Simulation summary

compound, case, functional, mean Ge–OH bond distance [Å], mean bond length ⟨Ge–Ow⟩ [Å], average number of HBs donated to the outer solvating waters, mean number of H-bonds accepted by the solute from the outer waters
[Ge(OH)₂(H₂O)] in water, "trigonal-pyramidal geometry, singlet state", B3LYP-D4/C-PCM with 12 explicit outer waters, 1.875, 2.106, 3.5, 3.5